At the r2SCAN level, the (11-20) surface of Sn4GeTe5 (R-3m) (6.6 Å film) (remark: doubtful: it includes the strain energy of another functional's geometry) shows a surface energy of 0.39 J/m².

According to r2SCAN, the (1 1 0) surface of CoPt5Ni4 (P4/mmm, no. 123) (5.7 Å slab) has a surface energy of 2.26 J/m².